Q: What does r2SCAN+rVV10, for the best-conducting or the mean polarisation give for Na4BaTe2 (space group R-3m) (remark: above a zero of ε1 at 0.19 eV that is too damped to count)?
A: The energy ħω_pl of the lowest plasma resonance (highest-conductivity or mean polarisation) is 1.53 eV.